DFT results

Within PBEsol, the Ca₄Pd₂N (100) surface (I4/mmm) (9.3 Å film) is found to have an average nearest-neighbor distance of 2.516 Å, a film thickness (nucleus to nucleus) of 7.402 Å and a min. internuclear distance of 2.308 Å.
A (110)-oriented film of Pt₈Pd (about 12 Å thick ({100} on the underlying cubic axes), with Ru for the outermost Pt) was studied in PBEsol, where its average nearest-neighbor distance equals 2.665 Å, its z_max − z_min of the atomic positions equals 9.486 Å and its shortest interatomic distance between a substituted site and the remainder of the film equals 2.610 Å.
Within r2SCAN+rVV10, a 2D form of MnTa₂F₁₂ (P1̄) (2 layers) is found to have an average nearest-neighbor distance of 1.916 Å, a z_max − z_min of the atomic positions of 15.89 Å and an average layer spacing d_avg of 8.350 Å.
The (100) surface of MgIr8 (I4/mmm) (8.2 Å film) was studied in r2SCAN, where its average nearest-neighbor distance equals 2.616 Å, its film thickness (nucleus to nucleus) equals 6.568 Å and its min. internuclear distance equals 2.588 Å.
the Ca₄PBr₅ (010) surface (C2/m) (8.3 Å film) was studied in HSE06, where its average nearest-neighbor distance equals 2.819 Å, its film thickness (nucleus to nucleus) equals 7.000 Å and its min. internuclear distance equals 2.689 Å.
The (110) surface of AuGaTe3 (P-1) (13.3 Å film) was studied in PBEsol, where its average nearest-neighbor distance equals 2.615 Å, its film thickness (nucleus to nucleus) equals 12.80 Å and its min. internuclear distance equals 2.487 Å.
Within r2SCAN, the CaRhSb₂ (100) surface (P4/nmm) (8.6 Å film) is found to have an average nearest-neighbor distance of 2.770 Å, a film thickness (nucleus to nucleus) of 7.024 Å and a min. internuclear distance of 2.524 Å.
Within HSE06, the Sc₂Te₃ (010) surface (C2/m) (6.1 Å film) is found to have an average nearest-neighbor distance of 2.821 Å, a film thickness (nucleus to nucleus) of 4.204 Å and a min. internuclear distance of 2.780 Å.
Within PBEsol, a (010)-oriented film of Pt₅In (about 12 Å thick, with Ni for the outermost Pt) is found to have an average nearest-neighbor distance of 2.634 Å, a z_max − z_min of the atomic positions of 9.316 Å and a shortest interatomic distance between a substituted site and the remainder of the film of 2.538 Å.
Within r2SCAN, the Nb₃IrPt₂ (110) surface (P4/mmm) (7.9 Å film) is found to have an average nearest-neighbor distance of 2.721 Å, a film thickness (nucleus to nucleus) of 6.044 Å and a min. internuclear distance of 2.646 Å.
The (110) surface of V4Mo5 (C2/m) (11.2 Å film) was studied in r2SCAN, where its average nearest-neighbor distance equals 2.535 Å, its film thickness (nucleus to nucleus) equals 9.707 Å and its min. internuclear distance equals 2.423 Å.
the Co (111) surface (Fm3̄m) (6.0 Å film) was studied in PBEsol, where its average nearest-neighbor distance equals 2.422 Å, its film thickness (nucleus to nucleus) equals 3.934 Å and its min. internuclear distance equals 2.422 Å.
Within HSE06, the double perovskite Sr₂LuBiO₆ (010) surface (11.9 Å film) is found to have an average nearest-neighbor distance of 2.142 Å, a film thickness (nucleus to nucleus) of 10.90 Å and a min. internuclear distance of 1.988 Å.
Within r2SCAN, the ZrNb₂N (100) surface (P4/nmm) (9.8 Å film) is found to have an average nearest-neighbor distance of 2.293 Å, a film thickness (nucleus to nucleus) of 8.293 Å and a min. internuclear distance of 1.952 Å.
the NdIrP (110) surface (I4₁md) (4.3 Å film) was studied in PBEsol, where its average nearest-neighbor distance equals 2.423 Å, its film thickness (nucleus to nucleus) equals 2.946 Å and its min. internuclear distance equals 2.202 Å.
the Cs₃PtO₄ (100) surface (I4/mmm) (16.8 Å film) was studied in r2SCAN, where its average nearest-neighbor distance equals 2.297 Å, its film thickness (nucleus to nucleus) equals 15.87 Å and its min. internuclear distance equals 1.841 Å.
Within r2SCAN, the MgRhCoSi (110) surface (F4̄3m) (8.2 Å film) is found to have an average nearest-neighbor distance of 2.448 Å, a film thickness (nucleus to nucleus) of 7.161 Å and a min. internuclear distance of 2.399 Å.
Within PBEsol, the InGaSSe (110) surface (Pmn2₁) (11.8 Å film) is found to have an average nearest-neighbor distance of 2.414 Å and a min. internuclear distance of 2.277 Å.
The (001) surface of Y2FeC2 (C2/m) (11.3 Å film) was studied in PBEsol, where its average nearest-neighbor distance equals 2.030 Å, its film thickness (nucleus to nucleus) equals 10.03 Å and its min. internuclear distance equals 1.764 Å.
Within r2SCAN, the CdSn₄Se₅ (100) surface (I4/m) (14.0 Å film) is found to have an average nearest-neighbor distance of 2.743 Å, a film thickness (nucleus to nucleus) of 13.16 Å and a min. internuclear distance of 2.642 Å.
the Mg₂LaInSi (100) surface (I4mm) (6.6 Å film) was studied in r2SCAN, where its average nearest-neighbor distance equals 2.792 Å, its film thickness (nucleus to nucleus) equals 4.990 Å and its min. internuclear distance equals 2.592 Å.
Within HSE06, the (11-20) surface of LiO (P-6m2) (7.8 Å film) is found to have an average nearest-neighbor distance of 1.711 Å, a film thickness (nucleus to nucleus) of 6.053 Å and a min. internuclear distance of 1.477 Å.
Within r2SCAN, the (001) surface of TiNbGe (I4/mmm) (14.2 Å film) is found to have an average nearest-neighbor distance of 2.653 Å, a film thickness (nucleus to nucleus) of 11.63 Å and a min. internuclear distance of 2.620 Å.
the MnPt₃ (0001) surface (P6₃/mmc) (9.0 Å film) was studied in PBEsol, where its average nearest-neighbor distance equals 2.711 Å, its film thickness (nucleus to nucleus) equals 6.754 Å and its min. internuclear distance equals 2.680 Å.
Within r2SCAN, the Au₂Cu (101̄0) surface (P6̄2m) (6.5 Å film) is found to have an average nearest-neighbor distance of 2.652 Å, a film thickness (nucleus to nucleus) of 4.759 Å and a min. internuclear distance of 2.584 Å.
the Sc₄S (101̄1) surface (R3̄m) (5.8 Å film) was studied in r2SCAN, where its average nearest-neighbor distance equals 2.739 Å.
Within PBEsol, the Fe₇Ni₃ (100) surface (C2/m) (12.6 Å film) is found to have an average nearest-neighbor distance of 2.434 Å, a film thickness (nucleus to nucleus) of 11.31 Å and a min. internuclear distance of 2.409 Å.
Within r2SCAN, the IrB₃ (112̄0) surface (P6̄m2) (4.4 Å film) is found to have an average nearest-neighbor distance of 1.771 Å, a film thickness (nucleus to nucleus) of 2.837 Å and a min. internuclear distance of 1.603 Å.
the Sc₅HfN₆ (010) surface (C2/m) (9.5 Å film) was studied in r2SCAN, where its average nearest-neighbor distance equals 2.130 Å, its film thickness (nucleus to nucleus) equals 7.705 Å and its min. internuclear distance equals 2.094 Å.
Within r2SCAN, the TaIrZn₂ (100) surface (I4̄m2) (8.3 Å film) is found to have an average nearest-neighbor distance of 2.584 Å, a film thickness (nucleus to nucleus) of 6.582 Å and a min. internuclear distance of 2.525 Å.
The (100) surface of MgNi6In5 (C2/m) (6.5 Å film) was studied in r2SCAN, where its average nearest-neighbor distance equals 2.619 Å, its film thickness (nucleus to nucleus) equals 4.799 Å and its min. internuclear distance equals 2.554 Å.
the KZrF₅ (001) surface (Immm) (9.1 Å film) was studied in HSE06, where its average nearest-neighbor distance equals 2.068 Å, its film thickness (nucleus to nucleus) equals 8.627 Å and its min. internuclear distance equals 1.916 Å.